Computed values

- ordered Rb2.5Na0.5CO3F (space group Pm, #6): r2SCAN mean distance from the Na site to its 8 nearest neighbours 2.796 Å